Within r²SCAN+rVV10, the reaction Al-N + H2 → Al-H + H-N of one molecule with one Al-N bond in amorphous phase of AlN (at one 2.04 Å bond picked for a low transition state, with the attacked Al bonded to 4 N, and the leaving N to 4 Al at angles of 87°, 114° and 116° to the bond, before the molecule comes) (remark: a learned potential made the glass) is found to have an attacked-Al Bader charge of 2.39 e and an AIM charge on the departing nitrogen atom of -2.38 e.

Within r²SCAN+rVV10, the reaction Al-O + H2O → Al-OH + H-O of one molecule with one Al-O bond in amorphous phase of Al<sub>2</sub>O<sub>3</sub> (transition state at one 1.72 Å bond chosen for its low TS energy, attacked Al coordinated by 4 O, leaving O by 3 Al at 127° and 148° to that bond) (remark: a learned potential made the glass; other bonds change too; the attacked bond doesn't fully break; a higher saddle may lie on the way) is found to have an attacked-Al Bader charge of 2.48 e, an AIM charge on the departing oxygen atom of -1.55 e, an atoms-in-molecules (AIM) net charge of the molecule's oxygen of -1.40 e and a q<sub>Bader</sub>(transferred H) of 0.64 e.